{"formula": "Co2Cu4Tl2S5", "sg": "I4/mmm", "xc": "r2SCAN meta-GGA", "maximum on-site magnetic moment [μB]": 1.99, "μ0M [T]": 0.00, "absolute DOS spin polarization at EF [%]": 0.00, "energy of the lowest non-ferromagnetic order relative to the ferromagnetic state [meV per magnetic atom]": -28.8}
{"formula": "Sr6Ge", "sg": "P4/nmm", "xc": "r2SCAN meta-GGA", "remark": "the magnetic order is undecided", "maximum on-site magnetic moment [μB]": 0.08, "μ0M [T]": 0.00, "absolute DOS spin polarization at EF [%]": 3}